First-principles data

- Ca4Sb6O19 (I23): r²SCAN C11 236 GPa, C12 48.3 GPa, C44 30.9 GPa
- NbZnGa2 (I-4m2): r²SCAN C11 223 GPa, C12 146 GPa, C13 56.7 GPa, C33 239 GPa, C44 87.1 GPa, C66 157 GPa
- TlZn(SO4)Cl (P21/c): r²SCAN C44 13.8 GPa, C55 10.2 GPa, C66 13.4 GPa, C15 0.8 GPa, C25 3.1 GPa, C35 6.9 GPa
- CaLa2IrO6 (P21/c): r²SCAN C44 58.1 GPa, C55 36.4 GPa, C66 82.1 GPa, C15 -1.4 GPa, C25 6.0 GPa, C35 -3.4 GPa
- Fe2GaSi (P4/mmm): r²SCAN C11 369 GPa, C12 179 GPa, C13 168 GPa, C33 352 GPa, C44 149 GPa, C66 143 GPa
- Ca2Mn(BO3)2 (C2/m): r2SCAN+U C44 5.8 GPa, C55 61.2 GPa, C66 47.7 GPa, C15 20.4 GPa, C25 -4.5 GPa, C35 2.0 GPa
- Ca2FeVO6 (P21/c): r2SCAN+U C11 299 GPa, C12 128 GPa, C13 120 GPa, C22 295 GPa, C23 120 GPa, C33 315 GPa
- ZnPdF6 (R-3): r²SCAN C11 69.0 GPa, C12 7.2 GPa, C13 39.3 GPa, C33 101 GPa, C44 46.9 GPa, C14 -19.7 GPa
- ScNiGa4 (Cmcm): r²SCAN C11 172 GPa, C12 51.1 GPa, C13 88.5 GPa, C22 209 GPa, C23 70.9 GPa, C33 142 GPa
- VMoP2 (P-3m1): r²SCAN C11 313 GPa, C12 101 GPa, C13 151 GPa, C33 453 GPa, C44 230 GPa, C14 4.4 GPa
- LaPt2GeSb (P21/m): r²SCAN C46 -14.7 GPa
- BaSn(AsO4)2 (P-3): r²SCAN C15 0.2 GPa
- C18H17Cl2NO5 (P1): r2SCAN+rVV10 C24 1.4 GPa, C25 0.5 GPa, C26 0.4 GPa, C34 0.8 GPa, C35 0.5 GPa, C36 0.6 GPa
- Ca2ZrTiO6 (P21/c): r²SCAN C11 289 GPa, C12 129 GPa, C13 99.4 GPa, C22 316 GPa, C23 100 GPa, C33 321 GPa
- KVO2(SeO4)·3H2O (P21): r²SCAN C11 125 GPa, C12 11.3 GPa, C13 23.7 GPa, C22 38.3 GPa, C23 18.3 GPa, C33 41.2 GPa
- C13H10N2O4 (P-1): r2SCAN+rVV10 C11 25.4 GPa, C12 7.7 GPa, C13 9.6 GPa, C22 18.9 GPa, C23 7.3 GPa, C33 25.5 GPa